First-principles data

At the r²SCAN level, ScZrZn in I4mm shows a ρ_calc of 5.49 g/cm3, an E_compound − E_competing phases of 49 meV atom⁻¹, an E_coh of 3.95 eV atom⁻¹ and a N(EF) of 1.13 per eV per atom.
At the r2SCAN+rVV10 level, AcCrS3 in R-3c shows a mh* along the heaviest direction of 0.42 m_0, a VB1–VB2 splitting at the VBM of 0.65 eV, a minimum interband spacing to the next-higher band over near-edge electron states of 0.00 eV and a smallest energy separation to the next band among states near the valence band maximum of 0.56 eV.
According to r2SCAN, for the best-conducting or the mean polarisation, Ag₃K₂BH₄ in P3m1 (wavelength: 633, thickness: 10) has a ħω_p of the lowest plasmon (most conductive polarisation or polarisation average) of 3.10 eV and an interband onset energy (interband ε₂ = 1, best-conducting or average polarisation) of 0.34 eV.
At the r2SCAN+rVV10 level, Hg₃Zn₂P₂O₈ in P2₁/c shows a calculated bandgap energy of 2.7 eV.